DFT results

## trigonal Zn3MgSe2Te2 (space group P3m1), -3.6% (0001) biaxial strain
HSE06 results
computed energy band gap: 1.51 eV